DFT (PBEsol) gives a neutral vacancy on the B sublattice in LaFeCoB2 (I-4m2) (25-atom supercell, referenced to the pure elements) a formation energy E_f of 3.0 eV.

rev-vdW-DF2 gives the (110) facet of CsCl-type CaHg (13.1 Å thick) a surface energy per unit area of 0.7 J m-2.

vdW-DF-cx predicts that Y substituting for Ca (next to 3 Ag, 6 P and 3 Zn) in Ca3Ag2Zn2P4 (P-3m1) (1-in-9 replacement) has a D(E) averaged from about 0.4 eV below to about 0.4 eV above EF of 0.216 states/eV per atom.

HSE06 hybrid DFT predicts that a neutral vacancy on the O sublattice (next to 1 Mn and 1 W) in Ba3Mn2WO9 (P-3m1) (30-atom supercell, referenced to the pure elements) (remark: doubtful: it includes the strain energy of another functional's geometry) has a formation energy E_f of 4.2 eV.

DFT (PBEsol) gives a (110)-oriented film of ordered In0.5Ga0.5As (ca. 8 Å thick, outermost arsenic exchanged for phosphorus) an electron affinity of 4.1 eV.

PET-OMAD-S (machine-learned potential) predicts that GaSi3C3N (Pm) has an E_form of -0.4 eV per atom.

HISS predicts that K3H2Cl (P-3m1) has a calculated electronic band gap of 5.3 eV.

r2SCAN meta-GGA predicts that Ru substituting for Li in ferroelectric LiTaO3 (R3c) (1-in-8 replacement) (remark: doubtful) has a net spin magnetic moment per cell of 0.408 μB and a maximum local spin moment of 0.127 μB.

HSE06 hybrid DFT predicts that Pd4Pt4Si3Ge (I4mm) has a calculated electronic band gap of 0.0 eV.

HSE06 hybrid DFT predicts that Be substituting for Ni (site 1 of 2) in alpha-NiMoO4 (C2/m) (1-in-4 replacement) (remark: doubtful: it includes the strain energy of another functional's geometry) has a substitutional energy of -1.6 eV.

DFT (PBEsol) gives MnPt4Co2Ni2 (Immm) an atomic volume of 13 Å³ per atom.

r2SCAN meta-GGA predicts that Ca2Y4Au4ZnAgIn6 (Imm2) has an E_form of -0.7 eV per atom.

rev-vdW-DF2 predicts that ordered Hf0.6Zr0.4Se2 (C2/m) (remark: doubtful: it includes the strain energy of another functional's geometry) has an E_form of -1.4 eV per atom.

vdW-DF2 gives the (110) facet of ordered Mg0.75Zn0.25Au (P4/mmm) (11.5 Å thick) (remark: doubtful) a D(E) averaged from about 0.2 eV below to about 0.2 eV above EF of 0.359 states/eV per atom.

DFT (PBEsol) gives the (100) facet of Pt3Cu4 (C2/m) (15.6 Å thick) a vacuum work function of 5.0 eV.

SG4 gives Rb2NbCl4Br2 (I4/mmm) an atomic volume of 30 Å³ per atom.

HSE06 hybrid DFT predicts that Ca2YO3 (C2/m) has a calculated electronic band gap of 0.0 eV.

DFT (PBEsol) gives SrInP (P4/nmm) a D(E) averaged from about 0.4 eV below to about 0.4 eV above EF of 0.307 states/eV per atom, a Hill shear modulus of 25.20 GPa, an E_Hill of 62.42 GPa, a C11 of 74.46 GPa, a C12 of 37.23 GPa and a C13 of 10.46 GPa.

r²SCAN+D3(BJ)+SOC predicts that Y6As2Sb3Bi (P-1) has a D(E) averaged from about 0.4 eV below to about 0.4 eV above EF of 0.129 states/eV per atom.

WC gives the (101) facet of Pd5Ni (P4/mmm) (10.6 Å thick) a D(E) averaged from about 0.2 eV below to about 0.2 eV above EF of 1.912 states/eV per atom, a spin polarization near EF of -37.71 % and a maximum local spin moment of 0.971 μB.

vdW-DF-cx gives WOBr2I2 (C2/m) an E_form of -1.3 eV per atom.

PBEsol+DMFT predicts that Ag substituting for Zn in Sc4CoZnGa2 (R-3m) (1 in 4) has a largest screened d-shell local moment in the paramagnetic phase of 0.930 μB and a max. d-shell μ_inst of 1.633 μB.

DFT (PBEsol) predicts that Cl substituting for Se (site 2 of 2) in La6IrP2Se3 (P-1) (1-in-9 replacement) has a D(E) averaged from about 0.4 eV below to about 0.4 eV above EF of 0.536 states/eV per atom.

SOGGA gives a neutral vacancy on the Bi sublattice (next to 3 Au and 3 Cu) in AuCu3Sn2Bi2 (P3m1) (32-atom supercell, referenced to the pure elements) (remark: doubtful: it includes the strain energy of another functional's geometry) a formation energy E_f of 1.6 eV.